First-principles data

HSEsol+SOC predicts that the potassium dithiomolybdate(001) surface (space group C2/c) (film thickness 4.1 Å) has a calculated Eg^dir of 3.562 eV. DFT-HSE06 predicts that In2ZrCl6 (space group C2/m) has a calculated Eg^dir of 3.699 eV.